First-principles data

Cs4SnTe2Se2 (space group Pnma, No. 62); the study of doping limits (r²SCAN, against HSE06's band edges); p-type doping limit above the VBM 0.18 eV; n-type Fermi-level pinning position below the conduction band edge -0.25 eV; max(n-type doping limit below CBM, p-type doping limit above VBM) 0.18 eV
Lu2O2Te (space group Pnma, No. 62); the study of doping limits (r²SCAN, against HSE06's band edges); p-type doping limit above the VBM -0.77 eV; n-type Fermi-level pinning position below the conduction band edge -0.39 eV